altaite (PbTe), temperature: 600, bands: hse06, doping: 20; Boltzmann transport at a constant relaxation time (r²SCAN's bands fitted to HSE06's, with spin-orbit coupling); S (p-type, 10²⁰ cm⁻³, 600 K, constant τ): 223 μV/K; p-type conductivity mass at 600 K and a doping level of 10²⁰ cm⁻³: 0.16 m_e; complexity factor (p-type, 10²⁰ carriers/cm³, 600 K): 22.4; maximum p-type power factor at 600 K (τ = 10 fs): 139.9 μW/(cm K²); maximum p-type power factor along the best axis at 600 K (τ = 10 fs): 139.9 μW/(cm K²); thermoelectric power factor (PF) anisotropy ratio, best/worst axis, with hole doping optimised for the best axis (T = 600 K): 1.0
LuLiTe2 (P-3m1), temperature: 600, bands: hse06, doping: 20; Boltzmann transport at a constant relaxation time (r²SCAN's bands fitted to HSE06's, with spin-orbit coupling); S (p-type, 10²⁰ cm⁻³, 600 K, constant τ): 169 μV/K; p-type conductivity mass at 600 K and a doping level of 10²⁰ cm⁻³: 0.48 m_e; complexity factor (p-type, 10²⁰ carriers/cm³, 600 K): 2.1; maximum p-type power factor at 600 K (τ = 10 fs): 17.9 μW/(cm K²); maximum p-type power factor along the best axis at 600 K (τ = 10 fs): 21.1 μW/(cm K²); thermoelectric power factor (PF) anisotropy ratio, best/worst axis, with hole doping optimised for the best axis (T = 600 K): 1.8